compound, symmetry, system, functional, remark, substitution energy E_sub [eV]
chalcopyrite CuInSe2, I-42d, "Zn substituting for In, 1 in 8", SevenNet-0 (machine-learned potential), -, -0.1
Si₂GeSn, R3m, "substitutional antimony on the tin site (SbSn), 1 in 7", MACE-MPA-0 (machine-learned potential), -, 0.2
Sb2TeSe, P3m1, "S substituting for Se (site 1 of 3), 1 in 12", PET-MAD-S 1.6 (machine-learned potential), doubtful: it includes the strain energy of another functional's geometry, 0.2
SiSn, Cm, "B substituting for Si (site 5 of 5), 1 in 15", DFT (PBE), doubtful, 1.0
MgZn2Te3, Imm2, "In substituting for Zn, 1 in 10", DFT (PBEsol), doubtful, 1.1
AgNaBr₂, R3̄m, "substitutional sulfur on the bromine site (SBr), 1 in 14", SevenNet-l3i5+D3(BJ) (machine-learned potential), -, 1.7
2H-WSe₂, -, "substitutional phosphorus on the selenium site (PSe), 1 in 16", PET-OMat-S+D3(BJ) (machine-learned potential), -, 0.9
L12 NiPt₃, Pm3̄m, "substitutional ruthenium on the nickel site (RuNi), 1 in 8", DFT (r2SCAN), doubtful, 0.1